- half-monolayer (2×1) phase of O in triply coordinated sites on Mo(110), surface Mo atom (bonded to 2 O and 10 Mo, and to O of the adsorbate; 1.1 Å below the adsorbate-free surface's top heavy atom) beside reacted CF3COOH (split into C2F3O2 (on Mo) and H (on Mo)), surface coverage 0.89 nm⁻²: RPBE ΔSCF on r²SCAN+rVV10 geometries (remark: its lab check passed, but had no case like this; other products may be lower) molybdenum 3d5/2 electron binding energy below the Fermi level after calibration against a single experimental peak 228.30 eV, Mo 3d5/2 core-level shift with respect to the substrate line 0.41 eV